Simulation summary

[PET-OMAD-S (machine-learned potential)] HfTaV₂Ge₂ (No. 99): atomic volume = 15.5 Å3/atom